## clean W(110), reaction [C4H9S]* + Hf(OiPr)4 → OiPr* + [C4H9S]Hf(OiPr)3 (Hf(OiPr)4 = tetraisopropoxohafnium) at a full inhibitor layer of butanethiol (bound by BuSH → C4H9S* + ½ H2; 6.1 per nm²), 1.48 nm² cell, gas at 10 Pa
transition-state theory on r2SCAN+rVV10 results
remark: not checked against measurements; a surface atom is drawn up, over an unknown barrier; an inhibitor lifts off the surface, over an unknown barrier; from a constrained structure, not a true saddle; the final products' energy is unknown; with estimated vibrations
log10 of the net turnover frequency in s⁻¹ at 150 °C, neglecting competing reactions: -113.0
log10 of the net turnover frequency in s⁻¹ at 250 °C, neglecting competing reactions: -92.5
log10 of the net turnover frequency in s⁻¹ at 350 °C, neglecting competing reactions: -78.6

## (-111) facet of monoclinic HfO2 bearing 2.3 terminal and 2.3 bridging hydroxyl (OH) groups per square nanometer, reaction O-H* + Hf(NEtMe)4 → O-Hf(NEtMe)3* + HNEtMe (Hf(NEtMe)4 = tetrakis(ethylmethylamido)hafnium), 1.31 nm² cell, gas at 10 Pa
transition-state theory on optB88-vdW//r2SCAN+rVV10 results
remark: r2SCAN+rVV10 missed its lab check on sticking probabilities
log10 of the net turnover frequency in s⁻¹ at 150 °C, neglecting competing reactions: 4.1
log10 of the net turnover frequency in s⁻¹ at 250 °C, neglecting competing reactions: 4.1
log10 of the net turnover frequency in s⁻¹ at 350 °C, neglecting competing reactions: 4.0
log10 of the net turnover frequency in s⁻¹ at 450 °C, neglecting competing reactions: 3.8

## amorphous SiO2 with 4.1 OH per nm², reaction [C6H5O]* + HfCl4 → Cl* + [C6H5O]HfCl3 at a full inhibitor layer of phenol (bound by phenol + OH* → C6H5O* + H2O; 4.1 per nm²), 1.45 nm² cell, gas at 10 Pa
transition-state theory on rev-vdW-DF2//r2SCAN+rVV10 results
remark: not checked against measurements; one patch of a glass that a learned potential made; the slab has a lower form; with estimated vibrations
log10 of the net turnover frequency in s⁻¹ at 150 °C, neglecting competing reactions: -25.2
log10 of the net turnover frequency in s⁻¹ at 250 °C, neglecting competing reactions: -20.6
log10 of the net turnover frequency in s⁻¹ at 350 °C, neglecting competing reactions: -17.4

## pristine (110) surface of NiAl, reaction [C6H6N]* + HfCl4 → Cl* + [C6H6N]HfCl3 at a full inhibitor layer of aniline (bound by aniline → C6H6N* + ½ H2; 4.3 per nm²), less one molecule per cell,, 0.92 nm² cell, gas at 10 Pa
transition-state theory on r2SCAN+rVV10 results
remark: not checked against measurements; from a constrained structure, not a true saddle; with estimated vibrations
log10 of the net turnover frequency in s⁻¹ at 150 °C, neglecting competing reactions: 0.7
log10 of the net turnover frequency in s⁻¹ at 250 °C, neglecting competing reactions: 0.5
log10 of the net turnover frequency in s⁻¹ at 350 °C, neglecting competing reactions: 0.4

## a-Al2O3 with a surface OH coverage of 7.2 per nm², reaction O-H* + MoO2(acac)2 → O-MoO2(acac)* + Hacac (MoO2(acac)2 = bis(acetylacetonato)dioxomolybdenum) at a full inhibitor layer of aniline (bound by aniline + OH* → C6H6N* + H2O; 4.5 per nm²), 1.11 nm² cell, gas at 10 Pa
transition-state theory on optB88-vdW//r2SCAN+rVV10 results
remark: not checked against measurements; a surface atom is drawn up, over an unknown barrier; crowded by its periodic images; from a constrained structure, not a true saddle; one patch of a glass that a learned potential made; the final products' energy is unknown; the slab has a lower form; with estimated vibrations
log10 of the net turnover frequency in s⁻¹ at 150 °C, neglecting competing reactions: -56.2
log10 of the net turnover frequency in s⁻¹ at 250 °C, neglecting competing reactions: -46.4
log10 of the net turnover frequency in s⁻¹ at 350 °C, neglecting competing reactions: -39.6

## pristine (100) surface of TiN, reaction C5H7N2* + H2 → IMe + H* at a full inhibitor layer of 1,3-dimethylimidazol-2-ylidene (bound by IMe → C5H7N2* + ½ H2; 3.4 per nm²), 1.78 nm² cell, gas at 10 Pa
transition-state theory on r2SCAN+rVV10 results
remark: this method missed its lab check on layers' densities and losses; a higher saddle may lie on the way
log10 of the net turnover frequency in s⁻¹ at 150 °C, neglecting competing reactions: -14.3
log10 of the net turnover frequency in s⁻¹ at 250 °C, neglecting competing reactions: -9.8
log10 of the net turnover frequency in s⁻¹ at 350 °C, neglecting competing reactions: -6.8
log10 of the net turnover frequency in s⁻¹ at 450 °C, neglecting competing reactions: -4.7

## clean Rh(111), reaction [C4H9S]* + MoCl5 → Cl* + [C4H9S]MoCl4 at a full inhibitor layer of butanethiol (bound by BuSH → C4H9S* + ½ H2; 7.0 per nm²), less one molecule per cell,, 0.99 nm² cell, gas at 10 Pa
transition-state theory on optB88-vdW//r2SCAN+rVV10 results
remark: not checked against measurements; a higher saddle may lie on the way; a lower path may exist; each molecule is taken to wait as the bound ion; from a constrained structure, not a true saddle; its electronic state is in doubt; r2SCAN+rVV10's magnetism here may be an artefact; the adsorbed precursor is ionized, so this holds only at about one per cell; the reference layer relaxed to a lower form; the true top may be higher; with estimated vibrations
log10 of the net turnover frequency in s⁻¹ at 250 °C, neglecting competing reactions: -26.7
log10 of the net turnover frequency in s⁻¹ at 400 °C, neglecting competing reactions: -21.0
log10 of the net turnover frequency in s⁻¹ at 550 °C, neglecting competing reactions: -17.4

## bare Cu(111), reaction [C4H9S]* + Ta(NtBu)(NMe2)3 → NMe2* + [C4H9S]Ta(NtBu)(NMe2)2* (Ta(NtBu)(NMe2)3 = (tert-butylimido)tris(dimethylamido)tantalum) at a full inhibitor layer of butanethiol (bound by BuSH → C4H9S* + ½ H2; 6.1 per nm²), less one molecule per cell,, 1.48 nm² cell, gas at 10 Pa
transition-state theory on rev-vdW-DF2//r2SCAN+rVV10 results
remark: not checked against measurements; a higher saddle may lie on the way; a product has no bond to the surface, and might desorb; a surface atom is drawn up, over an unknown barrier; an inhibitor lifts off the surface, over an unknown barrier; an unconfirmed saddle; includes a rearrangement of the surface; the product can fall back, so it assumes a further step that takes 1 s; the top may be a constrained point on the way into the layer; with estimated vibrations
log10 of the net turnover frequency in s⁻¹ at 150 °C, neglecting competing reactions: -35.0
log10 of the net turnover frequency in s⁻¹ at 250 °C, neglecting competing reactions: -31.4
log10 of the net turnover frequency in s⁻¹ at 350 °C, neglecting competing reactions: -28.9

## model of the native oxide film on cobalt, wurtzite CoO(0001) with bridging OH at a surface density of 5.7 nm⁻², reaction [C2H5O]* + Ru(tmm)(CO)3 → [C2H5O]Ru(tmm)(CO)2* + CO (Ru(tmm)(CO)3 = tricarbonyl(trimethylenemethane)ruthenium) at a full inhibitor layer of ethanol (bound by EtOH + OH* → C2H5O* + H2O; 5.7 per nm²), less one molecule per cell,, 1.40 nm² cell, gas at 10 Pa
transition-state theory on r2SCAN+rVV10 results
remark: not checked against measurements; from a constrained structure, not a true saddle; other bonds change too; the final products' energy is unknown; with estimated vibrations
log10 of the net turnover frequency in s⁻¹ at 150 °C, neglecting competing reactions: -32.5
log10 of the net turnover frequency in s⁻¹ at 250 °C, neglecting competing reactions: -26.4
log10 of the net turnover frequency in s⁻¹ at 350 °C, neglecting competing reactions: -22.2

## amorphous Si3N4 with 4.3×10¹⁴ cm⁻² NH2 and 4.3×10¹⁴ cm⁻² NH, reaction [C5H7O2]* + Ru(cymene)(chd) → [C5H7O2]Ru(cymene)* + chd (Ru(cymene)(chd) = (1,3-cyclohexadiene)(p-cymene)ruthenium) at a full inhibitor layer of acetylacetone (enol) (bound by Hacac + NH2* → C5H7O2* + NH3; 3.4 per nm²), 1.16 nm² cell, gas at 10 Pa
transition-state theory on r2SCAN+rVV10 results
remark: not checked against measurements; its edge-sharing tetrahedra may be unusually reactive; no saddle was found; one patch of a glass that a learned potential made; the products lie above the transition state; the slab has a lower form; with estimated vibrations
log10 of the net turnover frequency in s⁻¹ at 150 °C, neglecting competing reactions: -23.8
log10 of the net turnover frequency in s⁻¹ at 250 °C, neglecting competing reactions: -19.0
log10 of the net turnover frequency in s⁻¹ at 350 °C, neglecting competing reactions: -15.7

## Si0.5Ge0.5(100)-(2×1) with the dangling bond of each dimer atom saturated by one H, reaction Si-H* + RuO4 → Si-(RuO4·H)*, 1.22 nm² cell, gas at 10 Pa
transition-state theory on HSE06-D3(BJ)//r2SCAN+rVV10 results
remark: r2SCAN+rVV10 missed its lab check on sticking probabilities; a lower, reacted state exists; its electronic state is in doubt; one random arrangement of the alloy
log10 of the net turnover frequency in s⁻¹ at 150 °C, neglecting competing reactions: 3.9
log10 of the net turnover frequency in s⁻¹ at 250 °C, neglecting competing reactions: 3.5
log10 of the net turnover frequency in s⁻¹ at 350 °C, neglecting competing reactions: 3.2
log10 of the net turnover frequency in s⁻¹ at 450 °C, neglecting competing reactions: 3.0

## bare Mo(110), reaction Hf(MeCp)2Me2 → Hf(MeCp)2Me* + Me* (Hf(MeCp)2Me2 = dimethylbis(methylcyclopentadienyl)hafnium), 1.12 nm² cell, gas at 10 Pa
transition-state theory on optB88-vdW//r2SCAN+rVV10 results
remark: r2SCAN+rVV10 missed its lab check on sticking probabilities; crowded by its periodic images; from a constrained structure, not a true saddle; other bonds change too; the adsorbed molecule has a nearly broken bond; the product can fall back, so it assumes a further step that takes 1 s; with estimated vibrations
log10 of the net turnover frequency in s⁻¹ at 150 °C, neglecting competing reactions: 4.1
log10 of the net turnover frequency in s⁻¹ at 250 °C, neglecting competing reactions: 3.7
log10 of the net turnover frequency in s⁻¹ at 350 °C, neglecting competing reactions: 3.2
log10 of the net turnover frequency in s⁻¹ at 450 °C, neglecting competing reactions: 1.2

## bare Ru(0001), reaction [C4H12O3Si]* + Ru(tmm)(CO)3 → [C4H12O3Si]Ru(tmm)(CO)2* + CO (Ru(tmm)(CO)3 = tricarbonyl(trimethylenemethane)ruthenium) at a full inhibitor layer of butyltrihydroxysilane (bound by Si(nBu)(OH)3 → SiC4H11O3* + ½ H2; 5.1 per nm²), 1.57 nm² cell, gas at 10 Pa
transition-state theory on rev-vdW-DF2//r2SCAN+rVV10 results
remark: not checked against measurements; from a constrained structure, not a true saddle; the final products' energy is unknown; with estimated vibrations
log10 of the net turnover frequency in s⁻¹ at 150 °C, neglecting competing reactions: -56.2
log10 of the net turnover frequency in s⁻¹ at 250 °C, neglecting competing reactions: -45.7
log10 of the net turnover frequency in s⁻¹ at 350 °C, neglecting competing reactions: -38.6

## native oxide of molybdenum, modeled as amorphous MoO3 with 4.1 OH per nm², reaction O-H* + Hf(MeCp)2Me2 → O-Hf(MeCp)2Me* + CH4 (Hf(MeCp)2Me2 = dimethylbis(methylcyclopentadienyl)hafnium), 1.46 nm² cell, gas at 10 Pa
transition-state theory on r2SCAN+rVV10 results
remark: this method missed its lab check on sticking probabilities; from a constrained structure, not a true saddle; one patch of a glass that a learned potential made; with estimated vibrations
log10 of the net turnover frequency in s⁻¹ at 150 °C, neglecting competing reactions: 3.8
log10 of the net turnover frequency in s⁻¹ at 250 °C, neglecting competing reactions: 2.9
log10 of the net turnover frequency in s⁻¹ at 350 °C, neglecting competing reactions: 2.2
log10 of the net turnover frequency in s⁻¹ at 450 °C, neglecting competing reactions: 1.7

## native oxide of tungsten, modeled as amorphous WO3 with 4.1 OH per nm², reaction O-H* + MoCl5 → O-MoCl4* + HCl at a full inhibitor layer of acetic acid (bound by AcOH + OH* → C2H3O2* + H2O; 3.4 per nm²), 1.46 nm² cell, gas at 10 Pa
transition-state theory on r2SCAN+rVV10 results
remark: not checked against measurements; a product has no bond to the surface, and might desorb; a surface atom is drawn up, over an unknown barrier; an unconfirmed saddle; may be too low, as electrons probably enter the slab's coarsely sampled conduction band; one patch of a glass that a learned potential made; with estimated vibrations
log10 of the net turnover frequency in s⁻¹ at 250 °C, neglecting competing reactions: -7.0
log10 of the net turnover frequency in s⁻¹ at 400 °C, neglecting competing reactions: -5.5
log10 of the net turnover frequency in s⁻¹ at 550 °C, neglecting competing reactions: -4.5

## distorted cubic TaN(100), bare, reaction [C6H5N]H* + MoO2Cl2 → [C6H5N]MoO2Cl* + HCl at a full inhibitor layer of aniline (bound by aniline → C6H6N* + ½ H2; 3.9 per nm²), 1.54 nm² cell, gas at 10 Pa
transition-state theory on r2SCAN+rVV10 results
remark: not checked against measurements; from a constrained structure, not a true saddle; its electronic state is in doubt; the adsorbed precursor is ionized, so this holds only at about one per cell; the ideal slab's distortion is peculiar to this cell; with estimated vibrations
log10 of the net turnover frequency in s⁻¹ at 250 °C, neglecting competing reactions: -16.1
log10 of the net turnover frequency in s⁻¹ at 400 °C, neglecting competing reactions: -12.5
log10 of the net turnover frequency in s⁻¹ at 550 °C, neglecting competing reactions: -10.7